First-principles data

Cr2O3 (R-3c), transition: Néel; r²SCAN+U+rVV10 fit to orders, mean field; mean-field T_N from exchange constants fitted to magnetic orderings: 307 K